tetragonal Ru2Al3 [No. 139], Os2Al3 structure, sheared on the (001) plane in the [010] direction, all other stresses zero
functional: DFT (PBEsol)
true shear stress τ at γ = 21%: 16.8 GPa
true shear stress τ at γ = 22.8%: 16.9 GPa
true shear stress τ at γ = 24.5%: 16.9 GPa
true shear stress τ at γ = 26.2%: 16.4 GPa
true shear stress τ at γ = 28%: 15.4 GPa

hexagonal Pd2Si [No. 189], Fe2P structure, sheared on the (01-10) plane in the [0001] direction, all other stresses zero
functional: RPBE
remark: past the first instability in r2SCAN
true shear stress τ at γ = 10.5%: 8.62 GPa
true shear stress τ at γ = 14%: 10.6 GPa
true shear stress τ at γ = 15.8%: 11.3 GPa
true shear stress τ at γ = 16.7%: 11.5 GPa
true shear stress τ at γ = 17.5%: 11.3 GPa
true shear stress τ at γ = 17.9%: 10.9 GPa

tetragonal NbP [No. 109], NbAs structure, sheared on the (001) plane in the [110] direction, all other stresses zero
functional: RPBE
true shear stress τ at γ = 1.4%: 1.46 GPa
true shear stress τ at γ = 3.5%: 3.65 GPa
true shear stress τ at γ = 7%: 7.24 GPa
true shear stress τ at γ = 10.5%: 10.5 GPa
true shear stress τ at γ = 14%: 13.1 GPa
true shear stress τ at γ = 17.5%: 14.9 GPa

ZrS2 [P-3m1], 1T polytype, in shear on (0001) along [1-100], other stresses relaxed
functional: optB88-vdW
remark: the indices depend on the axes' setting, which may be turned 180° about c from the usual one
true shear stress τ at γ = 1.4%: 0.12 GPa
true shear stress τ at γ = 3.5%: 0.27 GPa
true shear stress τ at γ = 7%: 0.42 GPa
true shear stress τ at γ = 8.8%: 0.45 GPa
true shear stress τ at γ = 9.4%: 0.44 GPa
true shear stress τ at γ = 10.5%: 0.44 GPa

BAs [F-43m], in shear on (001) along [110], other stresses relaxed
functional: r2SCAN meta-GGA
true shear stress τ at γ = 1.4%: 2.19 GPa
true shear stress τ at γ = 3.5%: 5.46 GPa
true shear stress τ at γ = 7%: 10.7 GPa
true shear stress τ at γ = 10.5%: 15.8 GPa
true shear stress τ at γ = 14%: 20.3 GPa
true shear stress τ at γ = 17.5%: 24.2 GPa

Ni3Sn4 [C2/m], Ni3Sn4-type structure, axes b < c < a, β = 105°, in shear on (010) along [001], other stresses relaxed
functional: DFT (PBEsol)
true shear stress τ at γ = 21%: 8.32 GPa
true shear stress τ at γ = 22.8%: 8.23 GPa
true shear stress τ at γ = 24.5%: 7.94 GPa

hexagonal ZnO [No. 186], B4 structure, shear plane (0001), shear direction [1-100], other stresses relaxed to a constant 2 GPa hydrostatic tension, stress and strain as increments from the hydrostatic state
functional: r2SCAN meta-GGA
true shear stress τ at γ = 21%: 7.04 GPa
true shear stress τ at γ = 24.5%: 7.79 GPa
true shear stress τ at γ = 28%: 8.35 GPa
true shear stress τ at γ = 31.5%: 8.69 GPa
true shear stress τ at γ = 33.3%: 8.78 GPa
true shear stress τ at γ = 35%: 8.72 GPa

W [Pm-3n], A15 structure, in shear on (001) along [010], other stresses relaxed
functional: RPBE
true shear stress τ at γ = 1.4%: 1.37 GPa
true shear stress τ at γ = 3.5%: 3.44 GPa
true shear stress τ at γ = 7%: 6.88 GPa
true shear stress τ at γ = 10.5%: 10.3 GPa
true shear stress τ at γ = 14%: 13.7 GPa
true shear stress τ at γ = 17.5%: 16.7 GPa

AlN [No. 186], ordered Y-for-Al substitution (1 per 4 Al sites), WZ, Al3YN4 cell, P3m1, net charge 0, full Y (0001) planes, pure shear on the (10-10)[-12-10] slip system, other σ_ij relaxed
functional: DFT (PBEsol)
remark: the cell distorts with no load, and only one orientation of that was followed; a plane has slipped, so the cell is no longer wurtzite
true shear stress τ at γ = 1.4%: 1.45 GPa
true shear stress τ at γ = 3.5%: 3.59 GPa
true shear stress τ at γ = 7%: 6.88 GPa
true shear stress τ at γ = 10.5%: 9.64 GPa
true shear stress τ at γ = 14%: 11.7 GPa
true shear stress τ at γ = 17.5%: 12.8 GPa

cubic NaCl [No. 225], under (111)[11-2] shear, all other stress components relaxed
functional: r2SCAN meta-GGA
remark: past the first instability in r2SCAN
true shear stress τ at γ = 28%: 4.63 GPa
true shear stress τ at γ = 31.5%: 4.88 GPa
true shear stress τ at γ = 35%: 5.06 GPa
true shear stress τ at γ = 38.5%: 5.18 GPa
true shear stress τ at γ = 42%: 5.21 GPa
true shear stress τ at γ = 45.5%: 5.15 GPa

HfB2 [P6/mmm], AlB2-type structure, in shear on (0001) along [1-100], other stresses relaxed
functional: r2SCAN meta-GGA
remark: past the first instability in r2SCAN
true shear stress τ at γ = 24.5%: 43.6 GPa
true shear stress τ at γ = 28%: 44.0 GPa
true shear stress τ at γ = 31.5%: 42.7 GPa

cubic InAs [No. 216], (111)[11-2] shear at a constant hydrostatic pressure of 8 GPa, other stress components relaxed, stress and strain relative to the hydrostatic state
functional: DFT (PBEsol)
true shear stress τ at γ = 1.4%: 0.25 GPa
true shear stress τ at γ = 3.5%: 0.59 GPa
true shear stress τ at γ = 7%: 1.08 GPa
true shear stress τ at γ = 10.5%: 1.44 GPa
true shear stress τ at γ = 14%: 1.69 GPa
true shear stress τ at γ = 17.5%: 1.85 GPa

cubic KTaO3 [No. 221], cubic perovskite-type, shear loading on the (001)[110] system, other σ_ij = 0
functional: RPBE
true shear stress τ at γ = 1.4%: 1.36 GPa
true shear stress τ at γ = 3.5%: 3.41 GPa

cubic CdSe [No. 216], under (111)[11-2] shear, all other stress components relaxed
functional: DFT (PBEsol)
true shear stress τ at γ = 42%: 1.95 GPa
true shear stress τ at γ = 43.8%: 1.96 GPa
true shear stress τ at γ = 45.5%: 1.94 GPa
true shear stress τ at γ = 47.2%: 1.90 GPa
true shear stress τ at γ = 49%: 1.79 GPa

orthorhombic P [No. 64], black-phosphorus type, lattice parameters a < c < b, shear system (010)[101], other five stress components relaxed
functional: rev-vdW-DF2
true shear stress τ at γ = 1.4%: 0.10 GPa
true shear stress τ at γ = 3.5%: 0.25 GPa
true shear stress τ at γ = 7%: 0.50 GPa
true shear stress τ at γ = 10.5%: 0.70 GPa
true shear stress τ at γ = 12.2%: 0.75 GPa
true shear stress τ at γ = 13.2%: 0.76 GPa

cubic PtAl2 [No. 225], CaF2-type, under pure shear stress on (001) along [110]
functional: DFT (PBEsol)
remark: past the first instability in r2SCAN
true shear stress τ at γ = 10.5%: 4.67 GPa
true shear stress τ at γ = 14%: 5.90 GPa
true shear stress τ at γ = 17.5%: 6.71 GPa
true shear stress τ at γ = 21%: 7.22 GPa
true shear stress τ at γ = 24.5%: 7.89 GPa
true shear stress τ at γ = 28%: 8.40 GPa

Ni3Al [Pm-3m], L12 structure, in shear on (111) along [-1-12], other stresses relaxed
functional: DFT (PBEsol)
remark: past the first instability in PBEsol
true shear stress τ at γ = 17.5%: 14.0 GPa
true shear stress τ at γ = 21%: 16.1 GPa
true shear stress τ at γ = 24.5%: 17.5 GPa
true shear stress τ at γ = 28%: 18.1 GPa
true shear stress τ at γ = 31.5%: 17.9 GPa
true shear stress τ at γ = 35%: 16.9 GPa

hexagonal WC [No. 187], WC structure, sheared on the (10-10) plane in the [0001] direction, all other stresses zero
functional: DFT (PBEsol)
true shear stress τ at γ = 1.4%: 4.49 GPa
true shear stress τ at γ = 3.5%: 11.1 GPa
true shear stress τ at γ = 7%: 21.5 GPa
true shear stress τ at γ = 10.5%: 30.1 GPa
true shear stress τ at γ = 12.2%: 33.0 GPa
true shear stress τ at γ = 14%: 34.6 GPa

hexagonal V2AlC [No. 194], Mₙ₊₁AXₙ structure, (0001) plane sheared along [1-100], remaining stresses relaxed to zero
functional: DFT (PBEsol)
true shear stress τ at γ = 12.2%: 13.9 GPa
true shear stress τ at γ = 12.7%: 13.7 GPa
true shear stress τ at γ = 13.1%: 13.3 GPa
true shear stress τ at γ = 14%: 11.9 GPa

Sn [I41/amd], white-tin-type structure, in shear on (110) along [001], other stresses relaxed
functional: r2SCAN meta-GGA
true shear stress τ at γ = 1.4%: 0.39 GPa
true shear stress τ at γ = 3.5%: 0.94 GPa
true shear stress τ at γ = 7%: 1.75 GPa

cubic Mo3Al [No. 223], Cr3Si structure, sheared on the (001) plane in the [110] direction, all other stresses zero
functional: DFT (PBEsol)
true shear stress τ at γ = 1.4%: 1.56 GPa
true shear stress τ at γ = 3.5%: 3.89 GPa
true shear stress τ at γ = 7%: 7.66 GPa
true shear stress τ at γ = 10.5%: 11.2 GPa
true shear stress τ at γ = 14%: 14.5 GPa
true shear stress τ at γ = 17.5%: 17.3 GPa

TiO2 [P42/mnm], rutile-type structure, in shear on (010) along [001], other stresses relaxed
functional: DFT (PBEsol)
remark: past the first instability in r2SCAN
true shear stress τ at γ = 24.5%: 24.7 GPa
true shear stress τ at γ = 28%: 26.6 GPa
true shear stress τ at γ = 31.5%: 27.7 GPa
true shear stress τ at γ = 33%: 27.8 GPa
true shear stress τ at γ = 35%: 27.7 GPa
true shear stress τ at γ = 38.5%: 25.8 GPa

cubic Cu [No. 225], under (110)[001] shear, all other stress components relaxed
functional: RPBE
remark: past the first instability in r2SCAN
true shear stress τ at γ = 17.5%: 10.7 GPa

hexagonal SiC [No. 186], 6H, (0001)[2-1-10] shear, all other stress components relaxed
functional: RPBE
true shear stress τ at γ = 21%: 26.9 GPa
true shear stress τ at γ = 24.5%: 29.0 GPa
true shear stress τ at γ = 28%: 30.3 GPa
true shear stress τ at γ = 29.8%: 30.5 GPa
true shear stress τ at γ = 30.6%: 30.5 GPa